First-principles data

- Ag4 Sn3 Sr2 Zn1 [C222]: GGA-PBEsol lattice parameter a 6.477 Å, cell parameter along the b axis 6.512 Å, unit-cell edge length c 11.26 Å
- GdFeO3-type lanthanum titanium trioxide, F incorporated on the O sublattice (FO) (5-fold site), F doping level: 4.17%: r²SCAN lattice parameter a 5.624 Å, cell parameter along the b axis 7.901 Å, unit-cell edge length c 5.571 Å, ⟨d⟩ from the doped site to its 2 NNs 2.141 Å, relative variation of the volume per atom 0.785 %
- V5MoFe2 [I4/mmm], Co substituting for Fe, 25% Co: r²SCAN (remark: doubtful) lattice parameter a 5.901 Å, unit-cell edge length c 5.977 Å, relative variation of the volume per atom 3.536 %
- Pb4 S2 Se3 Sn1 [R3m], P incorporated on the Se sublattice (PSe) (site 3 of 3), on 1 of 12 sublattice sites: r²SCAN lattice parameter a 4.269 Å, unit-cell edge length c 52.41 Å, ⟨d⟩ from the doped site to its 6 NNs 2.897 Å, relative variation of the volume per atom -1.095 %